Computed values

formula & symmetry & case & method & remark & result \\
\hline
atomic H adsorbed on Si-terminated C54-TiSi2(111) precovered with 5.9 I per nm² & - & 1.36 nm² cell & optB88-vdW//rev-vdW-DF2 & the same calculation in rev-vdW-DF2 missed its lab check on clean surfaces; the surface itself rearranges; the layer has a lower arrangement that the search missed & E$_{f}$ [reference species: H$_{2}$(g)] -0.16 eV; coverage-induced change in adsorption energy from the clean surface (positive if weaker) 0.09 eV \\
cyclo[CCCHCHCH] on D0₂₃ ZrAl$_{3}$(110) with Al termination & - & - & r2SCAN+rVV10//rev-vdW-DF2 & the same calculation in rev-vdW-DF2 missed its lab check & ΔE$_{f}$ [CH$_{4}$(g)/H$_{2}$(g) reference] 6.51 eV \\
a-In$_{2}$O$_{3}$ with interstitial Cl & - & mean over sites, Fermi level at the conduction band minimum, against ½Cl2 & HSE06 & a learned potential made the glass; not checked against measurements & formation energy of the defect in the -1 charge state -0.27 eV \\
atomic O adsorbed on Ru(0001) precovered with 1.3 cod per nm² & - & 1.59 nm² cell, cod: 1,5-cyclooctadiene & RPBE//rev-vdW-DF2 & the same calculation in rev-vdW-DF2 missed its lab check on clean surfaces & ΔE$_{f}$ [H$_{2}$O(g)/H$_{2}$(g) reference] -0.09 eV \\
Ga_Hf near the a-HfO$_{2}$/a-InGaZn$_{4}$O$_{7}$ interface & - & 2.1 Å into the amorphous HfO2 from interface 2, at a site bonded to 8 O, Fermi level at the VBM of amorphous InGaZn4O7, against α-Ga and hcp Hf & HISS & one site in one model; a hybrid's energy for a metal is a doubtful reference; not checked against measurements & formation energy, charge state +2 3.22 eV; formation energy, charge state +1 4.79 eV; formation energy, charge state 0 7.79 eV; formation energy, charge state -1 9.47 eV \\
AlH(CH$_{3}$) on the Al-precovered (15.8 atoms nm⁻²), Al/Rh-terminated RhAl(110) surface & - & 1.01 nm² cell & optB88-vdW//rev-vdW-DF2 & the same calculation in rev-vdW-DF2 missed its lab check on clean surfaces; the surface itself rearranges; an adsorbed state may be short-lived & E$_{f}$ relative to Al(s) and CH$_{4}$(g) -0.11 eV \\
SiCl$_{3}$ adsorbate on the silicon-terminated (10$\bar{1}$2) face of TaSi$_{2}$ already covered by 7.9 additional silicon atoms per square nanometer & - & 1.53 nm² cell & RPBE//rev-vdW-DF2 & the same calculation in rev-vdW-DF2 missed its lab check on clean surfaces & ΔE$_{f}$ (vs. HCl(g), SiH$_{4}$(g), H$_{2}$(g)) -1.98 eV; coverage-induced change in adsorption energy from the clean surface (positive if weaker) 0.20 eV \\
interstitial O near the interface of amorphous HfO2 on amorphous SiO2 & - & 5.3 Å into the amorphous HfO2 from interface 1, bonded to 2 O at charge +2, bonded to 3 Hf at charge -2, Fermi level at the VBM of amorphous HfO2, against O2 molecules & HISS & one site in one model; the defect moves or rebonds away from this site; not checked against measurements & formation energy, charge state -2 5.71 eV \\
SiH$_{3}$(ads) on Mo(110) with an initial acetylacetonate coverage of 1.7 per nm² & - & 1.75 nm² cell, acac: acetylacetonate & rev-vdW-DF2 & this method missed its lab check on clean surfaces; an adsorbed state may be short-lived; the search may have missed a lower arrangement of the layer & ΔE$_{f}$ [SiH$_{4}$(g)/H$_{2}$(g) reference] -2.13 eV \\
an O vacancy holding one H in amorphous In-Y oxide (In:Y = 5:1) & - & mean over sites, Fermi level at the conduction band minimum, against ½O2 and ½H2 & HSE06 (relaxed in HSE06) & a learned potential made the glass; not checked against measurements & formation energy of the defect in the +1 charge state 3.24 eV \\
an O vacancy near the interface of Al2O3 on In-terminated InP(001) & - & 4.6 Å into the amorphous Al2O3 from interface 1, the upper cation-terminated (001) face of InP against Al2O3, at a site bonded to 3 Al, Fermi level at the VBM of InP, against O2 molecules & HSE06 & one site in one model; not checked against measurements & formation energy, charge state 0 6.24 eV \\
Al(N(CH3)3) adsorbed on Al/Cu-terminated θ-CuAl2(101) & - & - & optB88-vdW//rev-vdW-DF2 & the same calculation in rev-vdW-DF2 missed its lab check & ΔE$_{form}$ (ref. Al(s), CH$_{4}$(g), NH$_{3}$(g), H$_{2}$(g)) 1.44 eV \\
interstitial oxygen in amorphous indium gallium zinc oxide (In:Ga:Zn = 4:1:1) & - & at a site where it rests at charge 0 as a peroxide ion, with O bonded to Zn at 2.01 Å, In at 2.21 Å, In at 2.65 Å, and O bonded to In at 2.20 Å, In at 2.26 Å, Fermi level at the conduction band minimum, against ½O2 & HSE06 & a learned potential made the glass; not checked against measurements, and a related check on crystals missed; one site in one model & formation energy of the defect in the -2 charge state -0.61 eV \\
Ta_Al near the a-Al$_{2}$O$_{3}$/a-InGa$_{3}$Zn$_{2}$O$_{8}$ interface & - & 0.1 Å into the amorphous InGa3Zn2O8 from interface 1, at a site bonded to 5 O, Fermi level at the VBM of amorphous InGa3Zn2O8, against bcc Ta and fcc Al & r2SCAN & one site in one model; not checked against measurements & formation energy, charge state +2 -2.65 eV \\
palladium silicide & P$\bar{6}$2m & v$_\text{Pd}^{0}$, rich limits set by the pure elements or spontaneous vacancies, ignoring other compounds & RPBE on r2SCAN geometries & not checked against measurements & formation energy under Pd-rich conditions 1.44 eV; formation energy under Si-rich conditions 0.45 eV \\
CH2CH2I adsorbed on Ir(111) precovered with 1.9 (EtCp) per nm² & - & 1.61 nm² cell & optB88-vdW//rev-vdW-DF2 & the same calculation in rev-vdW-DF2 missed its lab check on clean surfaces & ΔE$_{f}$ (vs. CH$_{4}$(g), HI(g), H$_{2}$(g)) 0.62 eV \\